TASK run on near-interface Si DB (three Si back bonds) with extra O in HfSiO₄/Si(001), at a depth of 0.6 Å in Si, measured from interface 2 between its lower (001) face and HfSiO₄ (remark: one site in one model; shallow levels aren't counted; a lower structure may be missing; the passivant also bonds to other atoms; includes a wider rearrangement of the stack) finished: charge state stable for all Fermi levels in the Si band gap = -1 e
DFT-r2SCAN run on Se solute atom at the Σ9 (114) symmetric tilt grain boundary about the [11̄0] axis in body-centred cubic Mo, solute on the Mo site 1.3 Å away from the interface plane, boundary area of 0.84 nm² per solute atom (remark: this method missed its lab check) finished: impurity segregation energy with respect to the substitutional position in bulk Mo (negative = attractive) = -1.36 eV
DFT-HSE06 run on C (space group #227), defect pair of H at an interstitial site and a Mg substitutional, spin-polarized, total moment 2 μB at charge state +1 and 1 μB at charge state 0 (remark: such barriers missed their lab check, and real ones can be far lower) finished: hole capture barrier from Marcus theory (initial charge state 0) = 1.39 eV
RPBE//rev-vdW-DF2 run on step Rh(acac)* → Rh(CH₃C(O)CHC(CH₂)O)* + H* on a Rh(100) slab, acac: acetylacetonate finished: transition-state energy relative to the adsorbed reactant = 0.34 eV
rev-vdW-DF2 with HSE06 band edges run on rhombohedral MoS₂, Pb replacing Mo, using elemental reference phases for the atomic chemical potentials (remark: not checked against measurements) finished: formation energy (E_F = E_g/2) = 6.40 eV, defect charge state q (E_F at midgap) = -1 e
rev-vdW-DF2 run on ZrO₂(001) (monoclinic, clean surface), ordered monolayer of the thiol C10H5F17S (R-SH → RS* + H*, R = 1H,1H,2H,2H-perfluorodecyl, H* on a surface anion), molecules packed at 1.86 per nm², 1 to a cell (remark: this kind of calculation missed its lab check) finished: height of the monolayer's topmost atom above that of the uncoated surface, excluding hydrogen atoms = 8.2 angstrom
r²SCAN+rVV10//rev-vdW-DF2 run on reaction Si2Cl6* → SiCl2SiCl3* + Cl* on Si-terminated PtSi(011) (axes b < a < c) precovered with 3.8 PF3 per nm², A = 1.58 nm² (remark: the same calculation in rev-vdW-DF2 missed its lab check on clean surfaces' barriers; the layer has a lower arrangement that the search missed; the surface itself rearranges; DFT didn't follow the whole path; it binds differently on the clean surface) finished: transition-state energy relative to that on the clean surface, both referenced to the gas phase = 0.33 eV
HSE06-D3(BJ)//r²SCAN+rVV10 run on (101)-oriented alpha-cristobalite SiO₂ with a silanol number of 4.9 OH/nm2 (all single silanols), reaction O-SiMeCl2* + NH3 → O-SiMeCl(NH2)* + HCl (co-reactant's ligand exchange; following O-H* + SiMeCl3 → O-SiMeCl2* + HCl; the grafted Si is bonded to one O of the surface), simulation cell of area 1.63 nm² (remark: not checked against measurements) finished: binding energy of the reactant to the surface (negative if bound) = -0.72 eV, energy of the separated products relative to the separated reactants = 0.18 eV, ΔE_rxn (separated reactants → separated products, best site found) = 0.14 eV, net energy change for adsorption plus surface reaction, starting from separated reactants and excluding product desorption = -0.28 eV, desorption energy of the gas-phase product = 0.46 eV